fcc gold ((111)-plane biaxial strain: +1.5%, cell clamped out of plane) was studied in rSCAN (remark: doubtful), where its E_strained − E_unstrained equals 7.079 meV per atom.

Within PET-OMAD-S+D3(BJ) (machine-learned potential), Al4Ga2P5As in No. 8 ((001) in-plane biaxial strain of +3%) is found to have an E_strained − E_unstrained of 15.10 meV per atom and an average in-plane stress (σ_xx + σ_yy)/2 (tensile > 0) of 3.933 GPa.

Within CHGNet 0.3.0 (machine-learned potential), LiAs3O8 in No. 12 ((001) in-plane biaxial strain of +1.5%) is found to have an E_strained − E_unstrained of 2.747 meV per atom and an average in-plane stress (σ_xx + σ_yy)/2 (tensile > 0) of 2.388 GPa.

Within SevenNet-l3i5 (machine-learned potential), CuPdAsO in No. 129 ((001)-plane biaxial strain: +1.5%, cell clamped out of plane) is found to have an E_strained − E_unstrained of 6.161 meV per atom and an average in-plane stress (σ_xx + σ_yy)/2 (tensile > 0) of 3.690 GPa.

Within r2SCAN, Ni2Ba3O6 in No. 139 ((100) in-plane biaxial strain of -2.4%) (remark: doubtful: two programs disagree under PBEsol) is found to have an E_strained − E_unstrained of 9.366 meV per atom.

Al2Cd2SiGeO8F2 in No. 5 (-1.6% [010] uniaxial strain) was studied in PET-OMAD-S (machine-learned potential), where its E_strained − E_unstrained equals 2.035 meV per atom and its σ_uniaxial (tensile > 0) equals -3.700 GPa.

Within MACE-MPA-0 (machine-learned potential), AlCu3Pt in No. 44 ([001]–[100] shear strain: +3.38%) is found to have an E_strained − E_unstrained of 2.404 meV per atom and a τ_shear of 1.738 GPa.

Hg2Cd2Te3S in No. 1 (-3% [001] uniaxial strain) was studied in PBEsol (remark: doubtful: it relaxed to a cell whose proportions differ from the given one's by over 8%), where its E_strained − E_unstrained equals 2.006 meV per atom and its σ_uniaxial (tensile > 0) equals -0.629 GPa.

AgInSe2 (silver indium selenide) in No. 84 (+1% uniaxial deformation along [100], cell otherwise fixed) was studied in PBEsol, where its E_strained − E_unstrained equals 0.067 meV per atom and its σ_uniaxial (tensile > 0) equals 0.102 GPa.

Within PET-OMAD-S (machine-learned potential), CdHg3Te4 in Pmn21 (-1.5% biaxial strain in the (001) plane) is found to have an E_strained − E_unstrained of 3.395 meV per atom and an average in-plane stress (σ_xx + σ_yy)/2 (tensile > 0) of -1.110 GPa.

Within PET-OMAD-S (machine-learned potential), B2 iron monosilicide (-1.5% [001] uniaxial strain) is found to have an E_strained − E_unstrained of 2.027 meV per atom and a σ_uniaxial (tensile > 0) of -4.372 GPa.

CrMo2W2C5 in No. 38 ((001) in-plane biaxial strain of -1.5%) was studied in PET-OMat-S (machine-learned potential), where its E_strained − E_unstrained equals 12.02 meV per atom and its average in-plane stress (σ_xx + σ_yy)/2 (tensile > 0) equals -13.05 GPa.